{"compound": "Mo3ReS8", "space_group": "Pm", "method": "PBE+D3(BJ)", "lattice constant a [Å]": 6.259, "b-axis lattice constant [Å]": 3.134, "c [Å]": 10.86, "calculated density [g/cm³]": 5.948, "average nearest-neighbor distance ⟨dNN⟩ [Å]": 2.393, "conventional unit-cell parameter β [deg]": 106.7}
{"compound": "(111)-oriented Cu surface", "system": "12.4-Å-thick slab", "method": "EAM (force field)", "surface energy per unit area [J/m2]": 1.24, "lab value": "Cu (Fm-3m): mean surface energy 1.65 J/m² (solid-vapor)"}
{"compound": "perovskite LaScO3", "system": "neutral La antisite on the Sc site, 40-atom supercell", "method": "DFT (PBEsol)", "mean radial displacement of the defect's first coordination shell (positive outward) [Å]": 0.187, "maximum displacement of a host atom from its unrelaxed position [Å]": 0.264}
{"compound": "Al2CO", "space_group": "P-6m2", "system": "Ti substitutional on Al (next to 3 C and 2 O), 1 of 16 replaced", "method": "DFT (PBEsol)", "total spin moment per cell [μ_B]": 0.926, "highest spin magnetic moment among all atomic sites [μ_B]": 0.515}
{"compound": "(010)-oriented baddeleyite-type HfO2 surface", "system": "5.2-Å-thick slab", "method": "DFT (PBE)", "calculated band gap [eV]": 2.00, "lab value": "bulk HfO2 (monoclinic, P21/c): band gap 5.7 eV"}
{"compound": "Tl3Al3P3SbAs2", "space_group": "P31m", "method": "PET-OMat-S+D3(BJ) (machine-learned potential)", "VRH shear modulus G [GPa]": 27.69, "E_Hill [GPa]": 71.73, "largest normal-mode wavenumber at the simulation cell's Brillouin-zone center [cm^-1]": 402.8, "formation energy referenced to the P3m1 phases of TlAlPAs and TlAlPSb [meV per atom]": -3.672}
{"compound": "Sr3ZrTi2O9", "space_group": "Cmmm", "method": "DFT (r2SCAN)", "me* [m₀]": 0.67}
{"compound": "Zr2SiGe", "space_group": "Pmn2_1", "method": "DFT (PBEsol)", "E_form [eV atom⁻¹]": -0.96}
{"compound": "Ca2CuO2Cl2", "space_group": "I4/mmm", "system": "(100) surface, 9.5 Å film", "method": "MACE-MPA-0 (machine-learned potential)", "surface energy per unit area [J/m2]": 0.81}
{"compound": "Cu2InGaS4", "space_group": "I-4", "system": "neutral vacancy on the Cu sublattice (site 1 of 2), 32-atom cell, μi = μi(pure element)", "method": "PET-OMAD-S+D3(BJ) (machine-learned potential)", "formation enthalpy [eV]": 0.52}
{"compound": "(100)-oriented WCoSi surface", "space_group": "Pnma", "system": "12.0-Å-thick slab", "method": "PW91", "work function Φ [eV]": 4.86}
{"compound": "Se", "space_group": "Pm-3m", "method": "DFT (r2SCAN)", "N(E) within ~0.4 eV of EF [states/eV per atom]": 0.502}
{"compound": "In2Ga2PSb3", "space_group": "Cm", "method": "DFT (r2SCAN)", "lattice constant a [Å]": 14.48, "b-axis lattice constant [Å]": 4.370, "c [Å]": 7.564, "calculated density [g/cm³]": 5.390, "average nearest-neighbor distance ⟨dNN⟩ [Å]": 2.562, "average distance from P to its 4 nearest neighbors [Å]": 2.551}
{"compound": "(010)-oriented TcO2 surface", "space_group": "P2_1/c", "system": "4.8-Å-thick slab", "method": "DFT (PBEsol)", "average nearest-neighbor distance ⟨dNN⟩ [Å]": 1.871, "separation of the film's two opposite outermost atomic planes [Å]": 4.316, "shortest interatomic distance [Å]": 1.868}
{"compound": "InGa3Al2N6", "space_group": "Pm", "system": "neutral vacancy on the N sublattice (site 4 of 6), 24-atom supercell", "method": "DFT (PBEsol)", "remark": "doubtful", "total spin moment per cell [μ_B]": 0.128, "highest spin magnetic moment among all atomic sites [μ_B]": 0.021}
{"compound": "tetragonal SiS2", "space_group": "I-42d", "system": "(110) surface, 11.4 Å film", "method": "PBE+D3", "ionization potential (IP) [eV]": 6.76}
{"compound": "(100)-oriented RuNiGe2 surface", "space_group": "Pmn2_1", "system": "4.7-Å-thick slab", "method": "DFT (PBEsol)", "surface energy per unit area [J/m2]": 1.87}
{"compound": "(100)-oriented InGa2P3 surface", "space_group": "I-4m2", "system": "7.9-Å-thick slab", "method": "DFT (LDA)", "calculated Eg^dir [eV]": 1.411}
{"compound": "spinel CdAl2O4", "space_group": "Fd-3m", "method": "DFT (PBE)", "mean atomic volume [Å³/atom]": 10.9}
{"compound": "(10-10)-oriented cinnabar-type HgTe surface", "system": "6.8-Å-thick slab", "method": "SevenNet-l3i5 (machine-learned potential)", "surface energy per unit area [J/m2]": 0.14}
{"compound": "1T-TiSe2", "system": "sheet, 2 layers thick", "method": "optB88-vdW", "cleaving energy [J/m2]": 0.43}
{"compound": "rock-salt TiN", "space_group": "Fm-3m", "system": "(110) surface, 9.0 Å film", "method": "DFT (PBE)", "average nearest-neighbor distance ⟨dNN⟩ [Å]": 2.049, "separation of the film's two opposite outermost atomic planes [Å]": 7.442, "shortest interatomic distance [Å]": 1.992}
{"compound": "Sc4AlN5", "space_group": "C2/m", "method": "DFT (LDA)", "calculated density [g/cm³]": 4.435, "average nearest-neighbor distance ⟨dNN⟩ [Å]": 2.170, "average distance from Al to its 6 nearest neighbors [Å]": 2.102}
{"compound": "(11-20)-oriented CdZnSeTe surface", "space_group": "R3m", "system": "8.6-Å-thick slab", "method": "hybrid DFT (HSE06)", "ionization potential (IP) [eV]": 5.99}
{"compound": "(10-10)-oriented FePd surface", "space_group": "P6_3/mmc", "system": "9.3-Å-thick slab", "method": "DFT (PBEsol)", "magnetization M [μB per atom]": 1.62}
{"compound": "(010)-oriented TiNbMo2 surface", "space_group": "Imm2", "system": "6.6-Å-thick slab", "method": "WC", "N(E) within ~0.2 eV of EF [states/eV per atom]": 1.319}
{"compound": "(110)-oriented WCu surface", "space_group": "P4/mmm", "system": "11.2-Å-thick slab", "method": "DFT (PBE)", "work function Φ [eV]": 4.40}
{"compound": "WMo2Si6", "space_group": "C222", "system": "neutral W vacancy, 36-atom cell, from the pure elements", "method": "DFT (r2SCAN)", "formation enthalpy [eV]": 2.74}
{"compound": "MoB4", "space_group": "Immm", "method": "PET-OMAD-S (machine-learned potential)", "E_form [eV atom⁻¹]": -0.20}
{"compound": "alpha-NaN3", "method": "DFT (PBEsol)", "shortest interatomic distance [Å]": 1.182}
{"compound": "(010)-oriented MgZnO2 surface", "space_group": "Cm", "system": "8.2-Å-thick slab", "method": "DFT (LDA)", "ionization potential (IP) [eV]": 5.77}
{"compound": "(001)-oriented SiGe surface", "space_group": "C2/c", "system": "5.6 Å layer with hydrogen surface passivation", "method": "DFT (LDA)", "ionization potential (IP) [eV]": 5.39}